Formula & Space group & System & Method & Remark & Result & observed \\
\hline
WMoO₆ & - & 2D slab & LDA+SOC & doubtful & ionization potential 8.48 eV & - \\
silicon carbide & P4̄m2, #115 & +0.5% (001) biaxial strain & BLYP & - & computed band gap 0.00 eV & unstrained SiC (21R): band gap 2.85 eV (4 K, indirect, exciton energy gap (exciton binding energy not added)) \\
Nb₃MnFe₂ & P4/mmm, #123 & - & PBEsol+SOC & doubtful & density of states within about 0.2 eV of the Fermi level 0.731 states/eV per atom; largest spin moment on one atom 1.130 μB & - \\
LiScNiSi & F4̄3m, #216 & - & DFT-PBEsol & - & volume 12.9 Å³ per atom & - \\